With HSE06 (partly with r2SCAN force constants) + T-matrix and Boltzmann transport, we obtain for a Pt-for-C substitution (Pt_C) in 3C-carborundum (F-43m) (q = +1, S = 1/2, n_def = 1 × 10²⁰ cm⁻³, no scattering by free electrons or holes) (remark: the same calculation in r2SCAN missed its lab check on dopants that give free carriers; leaves out scattering by the defect's spin or reorientation; from a small supercell, whose images affect the defect strongly) an avg. phonon-defect scattering rate (ΔM only, f = 2 THz) of 4.7 ns⁻¹, an avg. phonon-defect scattering rate (ΔM only, f = 3 THz) of 65 ns⁻¹, an avg. phonon-defect scattering rate (ΔM only, f = 4 THz) of 840 ns⁻¹, an avg. phonon-defect scattering rate (ΔM only, f = 6 THz) of 130 ns⁻¹, an avg. phonon-defect scattering rate (ΔM only, f = 8 THz) of 66 ns⁻¹ and an avg. phonon-defect scattering rate (ΔM only, f = 12 THz) of 78 ns⁻¹.